Calculated properties

According to r2SCAN, Cu2HgSiSeS3 in Cm has a V/N of 20 A^3/atom.
At the AMSET (on r2SCAN's bands) level, hexagonal YGaO₃ in P6₃cm, hexagonal shows an electron mobility (μe) in the PD of 144.0 cm²/(V s) and a μp in the photodiode of 8.6 cm²/(V s).
At the HSE06 level, I1 Sb2 Te1 in R3̄m, rhombohedral (remark: without spin-orbit coupling) shows a computed band-gap energy of 0.0 eV.
According to r2SCAN with the coupling to phonons, L10 PdZn in P4/mmm has an electronic heat capacity coefficient calculated with r2SCAN, after any correction for spin-orbit interaction of 1.13 mJ/(mol K²).